Task: estimate the r²SCAN+rVV10 result for K6O2BrCl [Cmmm, orthorhombic].
Answer: hole mass (along a) 1.2 m_e, hole mass (along c) 2.5 m_e and hole mass (along b) 4.1 m_e

Q: What does DFT (r2SCAN) give for CaZn2(OH)6·2H2O [P2_1/c, monoclinic]?
A: The hole mass (at 8° from a) is 3.4 m_e, the hole mass (along b) is 6.3 m_e and the hole mass (at 8° from the normal to the ab plane) is 9.3 m_e.

Q: What does r²SCAN+rVV10 give for Cs2CoTiS4 [Fddd, orthorhombic]?
A: The hole mass (along a) is 25 m_e and the hole mass (along b) is 28 m_e.

Task: estimate the DFT (r2SCAN) result for Sr2InReO6 [P21/c].
Answer: hole mass (along b) 2.5 m_e, hole mass (at 16° from the normal to the ab plane) 3.1 m_e and hole mass (at 16° from a) 3.6 m_e

Q: What does r²SCAN+rVV10 give for C4H8CdF4MoN2O4 [P3_221, trigonal]?
A: The hole mass (in the ab plane) is 2.4 m_e and the hole mass (along c) is 9.2 m_e.

Q: What does r²SCAN+rVV10 give for CsCu2Cl3 [Cmcm]?
A: The hole mass (along c) is 7.2 m_e, the hole mass (along a) is 25 m_e and the hole mass (along b) is 44 m_e.

Task: estimate the DFT (r2SCAN) result for potassium pentafluoroantimonate(III) (K2SbF5) [Cmcm, orthorhombic].
Answer: hole mass (along c) 5.4 m_e, hole mass (along b) 11 m_e and hole mass (along a) 23 m_e

Task: estimate the r²SCAN+rVV10 result for SrPb2O2Te [P2_1/m, monoclinic].
Answer: hole mass (along b) 0.49 m_e, hole mass (at 18° from [101]) 0.85 m_e and hole mass (at 17° from [10−1]) 1.2 m_e

Task: estimate the DFT (r2SCAN) result for Ba8HfTi7O24 [I4mm, tetragonal].
Answer: hole mass (in the ab plane) 1.1 m_e

Task: estimate the DFT (r2SCAN) result for Sr6Ta2O11 [P1].
Answer: hole mass (at 12° from a) 4.0 m_e and hole mass (at 13° from the normal to the ac plane) 8.1 m_e

Task: estimate the r²SCAN+U result for Rb3MoF8 [Cmc2_1, orthorhombic].
Answer: hole mass (along b) 29 m_e

Q: What does r²SCAN+rVV10 give for SrLaAgTe3 [Pnma]?
A: The hole mass (along a) is 0.75 m_e, the hole mass (along b) is 0.99 m_e and the hole mass (along c) is 1.3 m_e.